Simulation summary

crystal, symmetry, method, conduction-band effective mass [m_0]
rhombohedral Li2SrCaBr6, R3, r2SCAN+rVV10, 0.36
tetragonal ordered Rb2Se0.8S0.2, I4/m, r2SCAN+rVV10, 0.34
triclinic C13H12Cl3N3Zn, P-1, r2SCAN+rVV10, 15.00
HP3-SiS2, -, r2SCAN, 0.53
monoclinic Rb3BiCd2O6, C2/m, r2SCAN, 0.40
monoclinic K2Lu(CO3)(PO4), P2_1/m, r2SCAN, 0.60
TlIn2AcBr6, R3, r2SCAN+rVV10, 1.50
K3Mg2VF9, P-3m1, r2SCAN+U, 0.53